amorphous HfO₂ with 6.7 OH per 100 Å² of surface, reaction MoCp2H2 → MoH(C5H5)2* + H* (MoCp2H2 = bis(cyclopentadienyl)dihydridomolybdenum), 1.19 nm² cell, gas at 10 Pa; transition-state theory on HSE06-D3(BJ)//r2SCAN+rVV10 (remark: r2SCAN+rVV10 missed its lab check on sticking probabilities; from a constrained structure, not a true saddle; one patch of a glass that a learned potential made; with estimated vibrations); log10 k_fwd (k_fwd in s⁻¹, adsorbed reactant) at 250 °C -13.6